Calculated properties

[HSE06 + SOC] cubic ZrRu3C (Pm-3m, No. 221), p-type carriers: Seebeck coefficient α for a doping density of 1e+18/cm³ at 300 K = 0 μV/K, Seebeck coefficient α for a doping density of 1e+19/cm³ at 300 K = 0 μV/K, Seebeck coefficient α for a doping density of 1e+20/cm³ at 300 K = 0 μV/K, Seebeck coefficient α for a doping density of 1e+21/cm³ at 300 K = 1 μV/K
[r2SCAN meta-GGA] Ag2ZnIn2S5 (Cm): Ag-projected mean phonon frequency = 69 cm^-1, Zn-projected mean phonon frequency = 138 cm^-1, In-projected mean phonon frequency = 123 cm^-1, S-projected mean phonon frequency = 252 cm^-1
[r²SCAN+rVV10] rhombohedral AcHICl (R3m, No. 160): √⟨u²⟩ per Cartesian component for Ac at 0 K = 0.034 Å, √⟨u²⟩ per Cartesian component for H at 0 K = 0.140 Å, √⟨u²⟩ per Cartesian component for I at 0 K = 0.044 Å, √⟨u²⟩ per Cartesian component for Cl at 0 K = 0.059 Å
[r²SCAN + SOC] rock-salt SrO (Fm-3m, No. 225), p-type carriers: max. power factor/τ (T = 300 K) = 55 ×10¹⁰ W/(m K² s), max. power factor/τ (T = 600 K) = 120 ×10¹⁰ W/(m K² s), max. power factor/τ (T = 900 K) = 160 ×10¹⁰ W/(m K² s)